{"compound": "GeSiTi₂", "space_group": "Pm", "method": "r2SCAN+SOC", "remark": "doubtful: it includes the strain energy of another functional's geometry", "alloy formation enthalpy from the Cmcm parent compounds TiSi and TiGe [meV/atom]": 12.72}